Relaxed structures from a DFT study of S on O's site next to a vacancy of O in SiO2 (P3221)

They can include metastable forms and reference structures, such as a clean host or a free molecule. Learned potentials proposed many of the starting structures, and made any amorphous part.

A periodic cell (O94SSi48), relaxed in HSE06:
143
Lattice="-12.4556 4.3147 0 -2.4911 -12.9442 0 7.4733 4.3147 10.9336" pbc="T T T"
Si -6.21 -10.71 0.025
Si -8.641 -6.386 0.026
Si -3.698 -6.364 0.014
O -12.145 -6.069 0.653
O -7.218 -6.115 0.725
O -2.274 -6.088 0.713
O -9.741 -1.846 0.695
O -4.774 -1.762 0.692
O -7.307 2.609 0.718
O -12.273 2.401 0.765
O -4.891 -10.483 0.919
O -2.316 -2.636 1.016
O -9.756 1.796 1.026
O -4.879 1.752 1.027
O -4.738 -6.872 1.135
O -12.247 -2.535 1.087
O -7.244 -2.521 1.124
O -9.699 -6.831 1.159
S -2.207 -11.863 1.271
Si -11.142 -6.566 1.824
Si -1.204 -6.585 1.814
Si -6.144 -6.546 1.847
Si -8.675 -2.283 1.82
Si -3.65 -2.159 1.774
Si -11.134 1.985 1.824
Si -6.242 2.085 1.805
Si -3.936 -11.018 2.116
O -1.701 -7.959 2.496
O -11.653 -7.93 2.515
O -9.139 -3.65 2.534
O -11.539 0.586 2.513
O -6.75 0.737 2.52
O -6.635 -7.869 2.622
O -3.324 -0.846 2.648
O -4.146 -3.389 2.677
O -11.038 -5.414 2.949
O -1.04 -5.441 2.944
O -5.956 -5.326 2.881
O -8.568 -1.118 2.93
O -6.008 3.232 2.91
O -3.607 -9.734 3.047
O 1.505 -1.208 2.974
Si -2.471 0.24 3.492
Si -0.084 -4.334 3.625
Si -7.644 -0.007 3.636
Si -10.057 4.277 3.641
Si -7.599 -8.62 3.673
Si -2.591 -8.642 3.657
Si -10.086 -4.322 3.654
Si -5.072 -4.244 3.676
O -0.981 -3.144 4.238
O -11.002 -3.196 4.35
O -8.576 -7.551 4.376
O -3.474 -7.509 4.378
O -6.084 -3.251 4.433
O 1.454 1.024 4.4
O -8.597 1.056 4.376
O -3.539 1.092 4.367
O -1.486 -0.573 4.51
O -1.613 -9.359 4.719
O -4.116 -4.984 4.743
O -6.675 -0.701 4.722
O -9.075 3.61 4.74
O -9.167 -5.023 4.777
O 0.787 -5.009 4.802
O -4.205 3.605 4.8
Si -1.123 -1.939 5.304
Si -8.676 -6.384 5.483
Si 1.301 -6.373 5.482
Si -3.638 -6.339 5.468
Si -6.204 -2.037 5.485
Si -8.668 2.235 5.473
Si -3.692 2.241 5.486
Si 1.322 2.228 5.465
O -7.233 -6.127 6.147
O 0.253 -1.737 6.119
O -2.231 -6.066 6.202
O -9.744 -1.781 6.206
O -4.783 -1.742 6.174
O -7.232 2.429 6.174
O -2.272 2.521 6.191
O 2.738 2.493 6.183
O -2.262 -2.346 6.367
O 0.243 -6.864 6.593
O -4.726 -6.814 6.557
O -7.257 -2.468 6.62
O 2.712 -2.487 6.601
O -4.742 1.721 6.592
O 0.228 1.82 6.578
O -7.225 6.111 6.628
Si -3.633 -2.224 7.191
Si -1.17 -6.576 7.303
Si -6.147 -6.55 7.261
Si -8.68 -2.245 7.325
Si 1.274 -2.219 7.273
Si -6.16 2 7.297
Si -1.189 2.069 7.297
Si 3.796 2.05 7.314
O -4.008 -3.661 7.838
O -1.663 -7.953 7.977
O 3.32 -7.944 8.009
O 0.775 -3.58 7.98
O -1.649 0.701 8.01
O 3.317 0.689 8.029
O -4.112 5.035 7.995
O -6.632 0.659 8.059
O -6 -5.343 8.325
O -1.016 -5.444 8.44
O -3.481 -1.142 8.376
O 1.398 -1.069 8.398
O -6 3.203 8.355
O -1.07 3.232 8.407
O 3.912 3.223 8.415
O 3.899 -5.416 8.457
Si -5.001 -4.255 8.97
Si 2.393 -8.651 9.124
Si -0.089 -4.319 9.126
Si -2.579 -0.028 9.107
Si 2.346 0.012 9.124
Si -5.056 4.291 9.07
Si -0.125 4.334 9.099
Si -7.613 -0.002 9.158
O -5.847 -3.019 9.569
O 3.912 -3.181 9.809
O -3.553 1.041 9.815
O 1.411 1.133 9.804
O -6.012 5.372 9.77
O -1.036 5.483 9.759
O 1.489 -7.54 9.853
O -1.038 -3.249 9.866
O 0.882 -5.013 10.216
O -4.171 -4.949 10.167
O -1.647 -0.719 10.228
O -4.132 3.577 10.181
O 0.773 3.644 10.245
O 5.817 3.556 10.212
O -6.743 -0.69 10.339
O 3.244 -0.69 10.266
Si -6.076 -2.061 10.851
Si -3.686 2.216 10.914
Si 6.276 2.178 10.907
Si 1.277 2.278 10.932
Si -1.21 6.627 10.879

A periodic cell (O94SSi48), relaxed in DD-r2SCAN (41.7% exact exchange):
143
Lattice="-12.2604 4.2471 0 -2.4521 -12.7414 0 7.3562 4.2471 10.7833" pbc="T T T"
Si -6.104 -10.518 0.017
Si -8.494 -6.257 0.013
Si -3.621 -6.24 0.009
O -11.904 -5.984 0.61
O -9.535 -1.806 0.641
O -4.637 -1.741 0.617
O -7.054 -6.02 0.66
O -2.184 -5.988 0.659
O -12.008 2.36 0.698
O -7.116 2.555 0.65
O -4.745 -10.314 0.827
O -2.21 -2.599 1.051
O -12 -2.497 1.112
O -7.076 -2.471 1.142
O -4.726 1.727 1.087
O -9.528 1.767 1.07
O -9.494 -6.721 1.174
O -4.612 -6.749 1.156
S -2.117 -11.671 1.297
Si -3.579 -2.161 1.74
Si -10.945 -6.486 1.799
Si -6.041 -6.474 1.813
Si -1.166 -6.499 1.786
Si -8.521 -2.264 1.79
Si -10.932 1.935 1.802
Si -6.125 2.024 1.785
Si -3.875 -10.855 2.068
O -1.691 -7.868 2.425
O -6.663 0.675 2.445
O -11.462 -7.849 2.456
O -6.56 -7.81 2.518
O -9.014 -3.631 2.453
O -11.377 0.545 2.45
O -4.121 -3.408 2.567
O -3.311 -0.885 2.664
O -10.886 -5.363 2.939
O -1.046 -5.388 2.936
O -5.915 -5.304 2.895
O -8.458 -1.142 2.928
O -5.962 3.138 2.92
O -3.59 -9.595 3.024
O 1.467 -1.219 2.969
Si -2.473 0.238 3.442
Si -7.511 -8.486 3.615
Si -2.585 -8.494 3.597
Si -0.107 -4.263 3.577
Si -9.95 -4.247 3.597
Si -5.039 -4.183 3.617
Si -7.553 -0.005 3.587
Si -9.913 4.214 3.596
O -0.992 -3.059 4.144
O -10.854 -3.101 4.245
O -8.456 -7.377 4.266
O -3.455 -7.335 4.261
O -6.028 -3.143 4.312
O -8.492 1.089 4.269
O -3.529 1.113 4.281
O 1.418 1.054 4.31
O -1.486 -0.519 4.479
O -1.627 -9.166 4.689
O -9.043 -4.892 4.747
O -4.094 -4.853 4.721
O -6.606 -0.638 4.711
O -8.954 3.597 4.724
O 0.757 -4.886 4.772
O -4.163 3.595 4.767
Si -1.091 -1.885 5.23
Si -8.526 -6.253 5.402
Si -3.576 -6.209 5.385
Si 1.294 -6.25 5.404
Si -6.102 -1.983 5.408
Si -8.517 2.22 5.401
Si -3.624 2.237 5.413
Si 1.315 2.226 5.391
O -7.075 -6.022 6.028
O -4.664 -1.725 6.043
O 0.305 -1.711 5.991
O -7.068 2.386 6.049
O -2.152 -5.965 6.065
O -9.544 -1.758 6.086
O -2.183 2.49 6.054
O 2.742 2.479 6.06
O -2.173 -2.309 6.328
O 0.283 -6.757 6.534
O -4.606 -6.712 6.5
O 0.277 1.795 6.531
O 2.72 -2.459 6.552
O -7.097 -2.445 6.566
O -4.612 1.714 6.556
O -7.07 6.011 6.559
Si -3.564 -2.211 7.094
Si -6.038 -6.473 7.159
Si -1.147 -6.494 7.191
Si -8.531 -2.24 7.227
Si 1.268 -2.214 7.168
Si -6.052 1.949 7.202
Si -1.158 2.018 7.19
Si 3.748 1.996 7.206
O -3.966 -3.64 7.709
O -1.672 -7.865 7.819
O 0.739 -3.574 7.825
O -1.651 0.648 7.847
O -4.071 4.905 7.838
O 3.244 -7.865 7.871
O -6.549 0.605 7.912
O 3.231 0.635 7.863
O -5.925 -5.306 8.252
O -3.461 -1.157 8.294
O 1.348 -1.102 8.317
O -5.947 3.117 8.288
O -1.086 3.14 8.327
O 3.834 3.118 8.342
O -1.039 -5.396 8.35
O 3.815 -5.375 8.377
Si -4.946 -4.194 8.854
Si -5.01 4.229 8.944
Si 2.323 -8.518 9.006
Si -0.128 -4.25 8.989
Si -7.515 -0.009 9.032
Si -2.569 -0.021 8.974
Si 2.281 0.007 8.989
Si -0.153 4.265 8.967
O -5.784 -2.95 9.41
O 3.831 -3.104 9.646
O -3.522 1.079 9.635
O 1.36 1.144 9.629
O -5.944 5.35 9.582
O -1.051 5.429 9.589
O 1.416 -7.385 9.669
O -1.059 -3.147 9.673
O 0.821 -4.894 10.111
O -4.122 -4.835 10.069
O -1.647 -0.656 10.119
O 3.183 -0.641 10.145
O -4.101 3.574 10.086
O 0.749 3.627 10.124
O 5.692 3.553 10.133
O -6.641 -0.648 10.221
Si -5.964 -2.011 10.697
Si -1.167 6.541 10.731
Si -3.613 2.212 10.762
Si 6.202 2.172 10.757
Si 1.276 2.264 10.769
